Computed values

formula & symmetry & system & method & remark & result & measured \\
\hline
AuGaSc & P$\bar{6}$m2, No. 187 & substitutional Hg on the Ga site (Hg$_{Ga}$), sublattice concentration 1/12 & hybrid DFT (HSE06) & doubtful & energy of substitution 0.9 eV & - \\
Ti3GaC & R-3m & Al substituting for Ga, 1 in 7 & hybrid DFT (HSE06) & - & energy of substitution 0.2 eV & - \\
ZnSe & Pmmn & (100) surface, 6.0 Å film & DFT (PBEsol) & - & electron affinity 4.0 eV & ZnSe (cubic, F-43m): electron affinity = 4.09 eV \\
Al$_2$LaY & P4/mmm, No. 123 & (110) face, slab thickness = 15.5 Å & hybrid DFT (HSE06) & - & work function φ 3.0 eV & - \\
AuCuIn$_6$La$_6$Pt$_4$ & P$\bar{6}$2m, No. 189 & - & HSE12s & - & cell volume per atom 24 Å³ per atom & - \\
Ag$_7$In & Fm$\bar{3}$m, No. 225 & substitutional Cd on the In site (Cd$_{In}$), sublattice concentration 1/4 & hybrid DFT (HSE06) & - & density of states within about 0.4 eV of the Fermi energy 0.219 states/eV per atom & - \\
Ti8Si2C3N & Cm & - & hybrid DFT (HSE06) & - & formation energy from the elements -1.1 eV/atom & - \\
Co$_3$Ir$_2$Rh & Pmm2, No. 25 & - & PET-OMat-S (machine-learned potential) & - & cell volume per atom 13 Å³ per atom & - \\